First-principles data

## chlorinated monoclinic HfO2(-111) slab with a terminal Cl density of 2.3 nm⁻² and a bridging Cl density of 6.9 nm⁻², reaction Mo(PhEt)2 → Mo(PhEt)* + PhEt (Mo(PhEt)2 = bis(ethylbenzene)molybdenum), 1.31 nm² periodic slab model
optB88-vdW//r2SCAN+rVV10 results
remark: r2SCAN+rVV10 missed its lab check on barriers; a lower path may exist; a spin crossing wasn't calculated; includes the strain of a crowded layer; the saddle may be that of another motion
transition-state energy (relative to the separated reactants): 0.34 eV